ωB97M-V//ωB97X-D3(BJ) run on gaseous NiO2, name: nickel dioxide (remark: a ground state's spin is unsure) finished: O(2p) character of the hole left by vertical ionisation = 97 %, r_rms (ionized orbital, vertical ionization) = 1.9 angstrom
ωB97M-V//ωB97X-D3(BJ) run on gaseous SOCl2, name: thionyl chloride finished: O(2p) character of the hole left by vertical ionisation = 38 %, Cl(3p) character of the hole left by vertical ionisation = 35 %, S(3p) character of the hole left by vertical ionisation = 14 %, S(3s) character of the hole left by vertical ionisation = 10 %, r_rms (ionized orbital, vertical ionization) = 1.8 angstrom
ωB97M-V//ωB97X-D3(BJ) run on gaseous Hf(OMe)4(NCMe), name: (acetonitrile)tetramethoxohafnium finished: O(2p) character of the hole left by vertical ionisation = 79 %, H(1s) character of the hole left by vertical ionisation = 14 %, C(2p) character of the hole left by vertical ionisation = 5 %, r_rms (ionized orbital, vertical ionization) = 2.2 angstrom
ωB97M-V//ωB97X-D3(BJ) run on gaseous GeH2(OMe)2, name: dimethoxygermane finished: O(2p) character of the hole left by vertical ionisation = 77 %, H(1s) character of the hole left by vertical ionisation = 15 %, C(2p) character of the hole left by vertical ionisation = 6 %, r_rms (ionized orbital, vertical ionization) = 1.9 angstrom
ωB97M-V//ωB97X-D3(BJ) run on gaseous O3, name: ozone (remark: spin-contaminated) finished: O(2p) character of the hole left by vertical ionisation = 97 %, r_rms (ionized orbital, vertical ionization) = 1.0 angstrom
ωB97M-V//ωB97X-D3(BJ) run on gaseous Cd(OH)2, name: dihydroxocadmium finished: O(2p) character of the hole left by vertical ionisation = 96 %, r_rms (ionized orbital, vertical ionization) = 1.1 angstrom
ωB97M-V//ωB97X-D3(BJ) run on gaseous SnCl3(OiPr), name: trichloro(isopropoxo)tin finished: O(2p) character of the hole left by vertical ionisation = 66 %, C(2p) character of the hole left by vertical ionisation = 15 %, H(1s) character of the hole left by vertical ionisation = 11 %, r_rms (ionized orbital, vertical ionization) = 1.5 angstrom
ωB97M-V//ωB97X-D3(BJ) run on gaseous MoO2(OMe)2, name: dimethoxodioxomolybdenum finished: O(2p) character of the hole left by vertical ionisation = 79 %, H(1s) character of the hole left by vertical ionisation = 13 %, C(2p) character of the hole left by vertical ionisation = 7 %, r_rms (ionized orbital, vertical ionization) = 2.2 angstrom
ωB97M-V//ωB97X-D3(BJ) run on gaseous AlCl2(OtBu), name: (tert-butoxo)dichloroaluminium finished: O(2p) character of the hole left by vertical ionisation = 54 %, C(2p) character of the hole left by vertical ionisation = 31 %, H(1s) character of the hole left by vertical ionisation = 5 %, r_rms (ionized orbital, vertical ionization) = 1.7 angstrom
ωB97M-V//ωB97X-D3(BJ) run on gaseous CaO, name: calcium monoxide finished: O(2p) character of the hole left by vertical ionisation = 84 %, hole-orbital weight outside the occupied free-atom shells (vertical ionization) = 11 %, r_rms (ionized orbital, vertical ionization) = 1.3 angstrom
ωB97M-V//ωB97X-D3(BJ) run on gaseous YOBr, name: bromooxoyttrium finished: O(2p) character of the hole left by vertical ionisation = 72 %, Br(4p) character of the hole left by vertical ionisation = 14 %, hole-orbital weight outside the occupied free-atom shells (vertical ionization) = 6 %, r_rms (ionized orbital, vertical ionization) = 1.7 angstrom
ωB97M-V//ωB97X-D3(BJ) run on gaseous ReO3(OH), name: hydroxotrioxorhenium finished: O(2p) character of the hole left by vertical ionisation = 99 %, r_rms (ionized orbital, vertical ionization) = 1.6 angstrom